Simulation summary

## ordered Cd₀.₅Zn₀.₅O (P3m1, no. 156), +2.25% biaxial strain in the (0001) plane, other dimensions held
LDA results
lowest ω_opt(Γ) (< 0 if imaginary): 59.88 cm⁻¹

## Mn3PdNi4 (Cmmm)
MACE-MPA-0 (machine-learned potential) results
lowest ω_opt(Γ) (< 0 if imaginary): 118.6 cm⁻¹

## In1 Mg1 Ru1 Zr1 (P4mm, no. 99)
PET-MAD-S 1.6 (machine-learned potential) results
lowest ω_opt(Γ) (< 0 if imaginary): 104.7 cm⁻¹

## SnSi3 (P3m1)
GFN1-xTB (tight binding) results
lowest ω_opt(Γ) (< 0 if imaginary): 54.31 cm⁻¹

## ordered Ge₀.₇₅Si₀.₂₅ (P-4m2, no. 115), +3% shear strain between [100] and [001]
GGA-PBE results
lowest ω_opt(Γ) (< 0 if imaginary): 85.01 cm⁻¹

## ordered Sn₀.₅Ge₀.₅Te₂ (Cmmm, no. 65)
MACE-MPA-0 (machine-learned potential) results
remark: doubtful: it relaxed to a cell whose proportions differ from the given one's by over 8%
lowest ω_opt(Γ) (< 0 if imaginary): -53.42 cm⁻¹

## ordered In₀.₅Al₀.₅Sb (P-4m2, no. 115), at 4 GPa
LDA results
lowest ω_opt(Γ) (< 0 if imaginary): 37.91 cm⁻¹

## Al6 C10 Hf3 Zr3 (P3m1, no. 156)
PET-OMAD-S (machine-learned potential) results
lowest ω_opt(Γ) (< 0 if imaginary): 47.40 cm⁻¹

## C4 Mo3 Nb3 (P4mm, no. 99)
MACE-MPA-0 (machine-learned potential) results
lowest ω_opt(Γ) (< 0 if imaginary): 81.12 cm⁻¹

## In4PAs3 (P3m1)
GFN1-xTB (tight binding) results
lowest ω_opt(Γ) (< 0 if imaginary): 18.03 cm⁻¹

## Cd2 O6 Si1 Sn1 (R3, no. 146)
MACE-MPA-0+D3(BJ) (machine-learned potential) results
lowest ω_opt(Γ) (< 0 if imaginary): 108.3 cm⁻¹

## Ag2 Ba1 Se2 (I4/mmm, no. 139)
PBE+D4 results
lowest ω_opt(Γ) (< 0 if imaginary): 51.62 cm⁻¹

## S2 Sb2 Sn1 Te2, two-dimensional crystal, +1% biaxial strain in its plane
GGA-PBE results
lowest ω_opt(Γ) (< 0 if imaginary): 25.81 cm⁻¹

## B1 Co1 (Cmcm, no. 63), -1.2% uniaxial strain along [100]
PET-OMat-S (machine-learned potential) results
lowest ω_opt(Γ) (< 0 if imaginary): 189.3 cm⁻¹

## Au1 Cu2 Sn1 (F-43m, no. 216)
GGA-PBE results
lowest ω_opt(Γ) (< 0 if imaginary): 104.1 cm⁻¹

## ordered Ga₀.₇₅Al₀.₂₅N (Cmmm, no. 65)
PET-MAD-S 1.6 (machine-learned potential) results
lowest ω_opt(Γ) (< 0 if imaginary): 156.2 cm⁻¹